First-principles data

GW (G₀W₀@PBEsol) gives a freestanding sheet of ScGeBiTe4 (biaxially strained in plane by +1.5%) (remark: doubtful: the step to a band edge, which was taken from another method's bands, may not hold here) a calculated direct band gap of 1.296 eV.
DFT-r2SCAN predicts that Ga2Se2Te in I41md has an electron effective mass m* of 0.40 m0.